First-principles data

With optB88-vdW//rev-vdW-DF2, we obtain for CH2NCH2 adsorbed on the Al/Cu-terminated (001) surface of η2-CuAl, indexed with b < c < a (remark: the same calculation in rev-vdW-DF2 missed its lab check) a formation energy (gas-phase references: CH4, NH3, H2) of 1.29 eV.
With r²SCAN+rVV10//rev-vdW-DF2, we obtain for CH3CHI adsorbed on Ir(111) precovered with 11.6 F per nm² (1.03 nm² cell) (remark: the same calculation in rev-vdW-DF2 missed its lab check on clean surfaces) a formation energy (gas-phase references: CH4, HI, H2) of -1.06 eV.
With HISS, we obtain for O_i point defect near the interface of a-La2O3 on a-SiO2 (located 3.2 Å from interface 1 within a-La2O3, at q = +2 bonded to 4 La + 1 O, at q = -2 bonded to 4 La, E_F at the amorphous La2O3 VBM, vs molecular O2) (remark: one site in one model; includes a wider rearrangement of the stack; the defect moves or rebonds away from this site; not converged with the cell's size; its depth differs with its charge; not checked against measurements) a defect formation energy in charge state -2 of 3.84 eV.
With DFT-HSE06, we obtain for interstitial O in non-crystalline In-Ga oxide of metal ratio In:Ga = 1:5 (mean over 3 sites with 1 In + 2 Ga around the defect's anion, Fermi level at the conduction band minimum, against ½O2) (remark: a learned potential made the glass; not checked against measurements, and a related check on crystals missed) a formation energy in charge state -2 of -1.69 eV.
With r²SCAN+rVV10//rev-vdW-DF2, we obtain for adsorbed cyclo-CCHCHCHCH on hexagonal MoSi2(10-11) with Si termination (remark: the same calculation in rev-vdW-DF2 missed its lab check) a formation energy referenced to gas-phase CH4 and H2 of 5.86 eV.
Calculations on atomic H adsorbed on Al-terminated θ-CuAl2(001) precovered with 3.8 (Cp) per nm² (supercell area of 1.83 nm²) with r²SCAN+rVV10//rev-vdW-DF2 (remark: the same calculation in rev-vdW-DF2 missed its lab check on clean surfaces; the surface itself rearranges; the search may have missed a lower arrangement of the layer) yield a formation energy with H2(g) as the reference state of -0.20 eV.
Calculations on oxygen vacancy near the interface of (110)-oriented GaAs with HfO2 (5.4 Å into the amorphous HfO2 from interface 1, the upper (110) face of GaAs against HfO2, at a site bonded to 3 Hf, Fermi level at the VBM of GaAs, against O2 molecules) with HISS (remark: one site in one model; not checked against measurements) yield a defect formation energy in charge state +1 of 5.70 eV and a defect formation energy in charge state 0 of 6.88 eV.
With rev-vdW-DF2, we obtain for CH3C(CH3)NCCHN adsorbed on the Co/Si termination of CoSi2(110) (remark: this method missed its lab check) a formation energy (gas-phase references: CH4, NH3, H2) of 4.86 eV.
Calculations on V_O in a-In-Mg-O (In:Mg = 5:1) (averaged over sites, E_F = CBM, ½O2 reference) with HSE06 (relaxed in HSE06) (remark: a learned potential made the glass; not checked against measurements) yield a formation energy in charge state +2 of 2.25 eV.
With HISS, we obtain for In_i point defect near the interface of a-Al2O3 on a-InGaZn4O7 (6.4 Å into the amorphous InGaZn4O7 from interface 1, bonded to 5 O at charge +3, Fermi level at the VBM of amorphous InGaZn4O7, against tetragonal In) (remark: one site in one model; includes a wider rearrangement of the stack; the defect moves or rebonds away from this site; not converged with the cell's size; a hybrid's energy for a metal is a doubtful reference; not checked against measurements) a defect formation energy in charge state +3 of -7.81 eV.
With HISS, we obtain for O_i near the interfaces of the HfO2/SiO2/Si(110) stack (1.1 Å into the amorphous HfO2 from interface 3, the second interface of SiO2 with HfO2, bonded to 3 Hf + 1 O at charge 0, bonded to 2 Hf at charge -2, Fermi level at the VBM of Si, against O2 molecules) (remark: one site in one model; not checked against measurements) a defect formation energy in charge state 0 of 1.21 eV and a defect formation energy in charge state -1 of 0.89 eV.
With RPBE//rev-vdW-DF2, we obtain for NH2 on PF3-precovered Rh(111) (3.0 PF3/nm²) (supercell area of 1.01 nm²) (remark: the same calculation in rev-vdW-DF2 missed its lab check on clean surfaces) a formation energy referenced to gas-phase NH3 and H2 of 0.07 eV and a coverage-induced change in adsorption energy from the clean surface (positive if weaker) of -0.01 eV.
Calculations on Ta(CH3)2Cl on C2H5-covered, Al-terminated Al3Ta(110) (C2H5 coverage 2.9 nm⁻²) (supercell area of 1.4 nm²) with r²SCAN+rVV10//rev-vdW-DF2 (remark: the same calculation in rev-vdW-DF2 missed its lab check on clean surfaces) yield a ΔE_f [Ta(s), CH4(g), HCl(g), H2(g) reference] of -0.32 eV and a coverage-induced change in adsorption energy from the clean surface (positive if weaker) of -0.22 eV.
Calculations on interstitial H near the interface of HfO2/SiO2 on Si0.75Ge0.25(001) strained to Si (1.3 Å into the amorphous SiO2 from interface 1, the upper (001) face of Si0.75Ge0.25 against SiO2, bonded to 1 Si at charge +1, bonded to 1 Si at charge -1, Fermi level at the VBM of Si0.75Ge0.25, against H2 molecules) with HISS (remark: one site in one model; its rebonding leaves an atom further out short of a bond; not converged with the cell's size; not checked against measurements) yield a defect formation energy in charge state +1 of 1.04 eV.
With RPBE//rev-vdW-DF2, we obtain for CH3CHCH3 adsorbed on Si/Ti-terminated Ti5Si3(0001) (remark: the same calculation in rev-vdW-DF2 missed its lab check; the program warned about an electronic state) a formation energy referenced to gas-phase CH4 and H2 of 1.82 eV.
Calculations on Ta(CH3)3(NH2)Cl2 on N-terminated ε-TaN(10-11) with rev-vdW-DF2 (remark: this method missed its lab check; a bond is so stretched that an adsorbate may be little more than its pieces; a pose with a barely broken bond is lower; some starts fell apart, so it may be short-lived) yield a formation energy referenced to solid Ta and gas-phase CH4, HCl, NH3 and H2 of -2.77 eV.